crystal  case  functional  Al-N distance at the transition state (a bond that the reaction forms) [Å]  H-O distance at the transition state (a bond that the reaction forms) [Å]  H-H distance at the transition state (a bond that the reaction forms) [Å]  N-H distance at the transition state (a bond that the reaction breaks) [Å]  O-H distance at the transition state (a bond that the reaction breaks) [Å]  Al-H distance at the transition state (a bond that the reaction breaks) [Å]
α-cristobalite SiO2(101) at a hydroxyl coverage of 4.9 nm⁻² (one OH per silanol Si)  reaction O-AlH2(NEtMe2)* + NH3 → O-AlH(NH2)(NEtMe2)* + H2 (co-reactant's ligand exchange; following O-H* + AlH3(NEtMe2) → O-AlH2(NEtMe2)* + H2; the grafted Al is bonded to one O of the surface), simulation box cross-sectional area: 1.63 nm2  r2SCAN+rVV10  1.98  1.86  0.84  1.04  1.52  1.92